Simulation summary

CuBiPbO$_2$Te (space group P4/nmm)
functional: r2SCAN+rVV10
magnetization M: 0.00 μB/atom

GaPtMg (space group F-43m)
functional: r2SCAN
magnetization M: 0.00 μB/atom

CoLa$_2$Ca (space group Pnma)
functional: r2SCAN
remark: the magnetic order is undecided
magnetization M: 0.11 μB/atom

Y$_2$Cs$_3$I$_9$ (space group P6$_3$/mmc)
functional: r2SCAN
magnetization M: 0.00 μB/atom

Bi2(SeO4)3 (space group R-3)
functional: r2SCAN
magnetization M: 0.00 μB/atom

half-Heusler CoVSb
functional: r2SCAN
magnetization M: 0.33 μB/atom
expt.: saturation moment per atom 0.06 μB (C1_b half-Heusler)

Al3Si2 (space group P4132)
functional: r2SCAN
magnetization M: 0.00 μB/atom

AlIn$_3$N$_4$H$_2$Cl$_2$ (space group P2$_1$/m)
functional: HSE06+D3
magnetization M: 0.00 μB/atom

Bi$_2$O$_5$ (space group C2/c)
functional: r2SCAN
magnetization M: 0.00 μB/atom

K$_4$BaC$_2$N$_4$S (space group I4/mmm)
functional: r2SCAN
magnetization M: 0.00 μB/atom

β-B2O3 (space group Cmc21)
functional: HSE06
magnetization M: 0.00 μB/atom

ordered Ge$_{0.25}$Si$_{0.75}$ (space group P-3m1)
functional: r2SCAN
magnetization M: 0.00 μB/atom